r²SCAN+rVV10 with HSE06 band edges gives Y3GaO6(110) [Cmc2_1] covered by BaWO4(101) [I4_1/a] a VBO (BaWO4 relative to Y3GaO6) of -0.92 eV and a CBO (BaWO4 relative to Y3GaO6) of -0.14 eV. r²SCAN+rVV10 with HSE06 band edges gives Fd-3m MgAl2O4(110) on Pbam Bi2Al4O9(100) a VBO (MgAl2O4 relative to Bi2Al4O9) of -1.37 eV and a CBO (MgAl2O4 relative to Bi2Al4O9) of 2.04 eV. r²SCAN+rVV10 with HSE06 band edges predicts that SrMg2As2(0001) [P-3m1] covered by GaSb(111)A [F-43m] has a VBO (GaSb relative to SrMg2As2) of 0.83 eV and a CBO (GaSb relative to SrMg2As2) of -0.42 eV. r²SCAN+rVV10 with dielectric-dependent hybrid r²SCAN band edges predicts that AgInTe2(110) [I-42d] covered by HgCdTe2(112) [P-4m2] [zincblende (110)], coincidence cell 3 (remark: not checked against measurements) has a VBO (HgCdTe2 relative to AgInTe2) of -0.03 eV and a CBO (HgCdTe2 relative to AgInTe2) of -0.46 eV. r²SCAN+rVV10 gives F-43m GaAs(110) on P-4m2 InGaAs2(100) [zincblende (110)], fit 3 (remark: this method missed its lab check) a VBO (GaAs relative to InGaAs2) of -0.10 eV and a CBO (GaAs relative to InGaAs2) of 0.59 eV. r²SCAN+rVV10 with dielectric-dependent hybrid r²SCAN band edges predicts that InGaP2(100) [P-4m2] [zincblende (110)] covered by AlInP2(112) [P-4m2] [zincblende (110)], coincidence cell 4 (remark: not checked against measurements) has a VBO (AlInP2 relative to InGaP2) of -0.33 eV and a CBO (AlInP2 relative to InGaP2) of 0.15 eV. r²SCAN+rVV10 with HSE06 band edges gives MgPdF6(0001) [R-3] covered by Tl2O(0001) [R-3m] a VBO (Tl2O relative to MgPdF6) of 2.79 eV and a CBO (Tl2O relative to MgPdF6) of -0.48 eV. r²SCAN+rVV10 with HSE06 band edges predicts that Fd-3m La2Hf2O7(110) on Fm-3m ThO2(110) has a VBO (La2Hf2O7 relative to ThO2) of -0.35 eV and a CBO (La2Hf2O7 relative to ThO2) of -0.47 eV. r²SCAN+rVV10 with HSE06 band edges gives Fm-3m K2Pt(111) on P-3m1 Rb2PtC2(11-20) a VBO (K2Pt relative to Rb2PtC2) of -0.21 eV and a CBO (K2Pt relative to Rb2PtC2) of 0.13 eV. r²SCAN+rVV10 with HSE06 band edges gives SnO(001) [P4/nmm] covered by Ho2O2Se(01-11) [P-3m1] (remark: 4f levels left out) a VBO (Ho2O2Se relative to SnO) of -0.55 eV and a CBO (Ho2O2Se relative to SnO) of 2.17 eV. r²SCAN+rVV10 predicts that ZnSnP2(110) [I-42d] covered by GaP(110) [F-43m] (remark: not checked against measurements) has a VBO (GaP relative to ZnSnP2) of -0.20 eV and a CBO (GaP relative to ZnSnP2) of 0.29 eV. r²SCAN+rVV10 with HSE06 band edges predicts that AlSb(110) [F-43m] covered by AgGaTe2(110) [I-42d] (remark: not checked against measurements) has a VBO (AgGaTe2 relative to AlSb) of -0.14 eV and a CBO (AgGaTe2 relative to AlSb) of -0.63 eV. r²SCAN+rVV10 with HSE06 band edges predicts that CdGeAs2(100) [I-42d] covered by AlInAs2(001) [P-4m2] [zincblende (100)], coincidence cell 4 (remark: not checked against measurements) has a VBO (AlInAs2 relative to CdGeAs2) of -0.30 eV and a CBO (AlInAs2 relative to CdGeAs2) of 0.64 eV. r²SCAN+rVV10 with HSE06 band edges gives BP(110) [F-43m] covered by SiC(110) [F-43m] a VBO (SiC relative to BP) of -1.66 eV and a CBO (SiC relative to BP) of -1.39 eV. r²SCAN+rVV10 with HSE06 band edges gives P42/mnm GeO2(110) on P-4m2 CdZnTe2(100) [zincblende (110)] a VBO (GeO2 relative to CdZnTe2) of -2.73 eV and a CBO (GeO2 relative to CdZnTe2) of -0.51 eV. r²SCAN+rVV10 with HSE06 band edges gives BeTe(110) [F-43m] covered by AlGaAs2(100) [P-4m2] [zincblende (110)] (remark: not checked against measurements) a VBO (AlGaAs2 relative to BeTe) of 0.11 eV and a CBO (AlGaAs2 relative to BeTe) of -0.53 eV.